First-principles data

the aqueous reaction H2O + GeH(OH)(GeH3)2 → H2 + Ge(OH)2(GeH3)2, undissociated molecules at 1 mol/L in pure water, no explicit solvent / r2SCAN-D4/SMD//B3LYP-D4 (remark: checked against only a few measurements) / Gibbs free energy change for the reaction at 25 °C -23.2 kJ mol⁻¹
process H2O + Ge(GeH3)4 → GeH4 + Ge(OH)(GeH3)3 in the aqueous phase, purely implicit solvation in pure water, undissociated molecules at 1 M / ωB97M-V/SMD//B3LYP-D4 (remark: checked against only a few measurements) / Gibbs free energy change for the reaction at 25 °C 22.0 kJ mol⁻¹ / ΔE_elec of reaction 44.4 kJ mol⁻¹
aqueous reaction H3PO4 + Sc(OH)2(OScF(OH)(H2O))(H2O) → ScF(OH)(OP(O)(OH)2)(H2O) + Sc(OH)3(H2O), purely implicit solvation in pure water, undissociated molecules at 1 M / r2SCAN-D4/SMD//B3LYP-D4 (remark: checked against only a few measurements) / Gibbs free energy change for the reaction at 25 °C -11.5 kJ mol⁻¹
process H2O + Si(OSiH3)3(NHSiH3) → SiH3(NH2) + Si(OH)(OSiH3)3 in the aqueous phase, purely implicit solvation in pure water, undissociated molecules at 1 M / PBE0-D3(BJ)/SMD//B3LYP-D4 (remark: checked against only a few measurements) / Gibbs free energy change for the reaction at 25 °C -31.2 kJ mol⁻¹
process HF + Si(OH)3(OBF2) → BF3 + Si(OH)4 in the aqueous phase, purely implicit solvation in pure water, undissociated molecules at 1 M / DLPNO-CCSD(T)/CBS//B3LYP-D4 plus ωB97M-V/SMD solvation (remark: ωB97M-V favors borates' fluorination far too much, to judge by measurements; the continuum hydrates HF too weakly) / Gibbs free energy change for the reaction at 25 °C -12.9 kJ mol⁻¹
reaction of H3PO4 with Ti(OH)3(NH2) in aqueous solution to form NH3 and Ti(OH)3(OP(O)(OH)2), purely implicit solvation in pure water, undissociated molecules at 1 M / ωB97M-V/SMD//B3LYP-D4 (remark: checked against only a few measurements) / Gibbs free energy change for the reaction at 25 °C -26.4 kJ mol⁻¹ / ΔE_elec of reaction -26.5 kJ mol⁻¹
reaction between H2O and Zn(OH)(OGa(OH)2(H2O))(H2O)2 in water yielding Ga(OH)3(H2O) and Zn(OH)2(H2O)2, purely implicit solvation in pure water, undissociated molecules at 1 M / ωB97M-V/SMD//B3LYP-D4 (remark: checked against only a few measurements) / Gibbs free energy change for the reaction at 25 °C 63.7 kJ mol⁻¹ / ΔE_elec of reaction 104.7 kJ mol⁻¹
process CH3C(O)OOH + Ge(SiH3)(OSiH3)3 → CH3COOH + Ge(OSiH3)4 in the aqueous phase, purely implicit solvation in pure water, undissociated molecules at 1 M / LC-ωPBE-D3(BJ)/SMD//B3LYP-D4 (remark: checked against only a few measurements) / Gibbs free energy change for the reaction at 25 °C -433.4 kJ mol⁻¹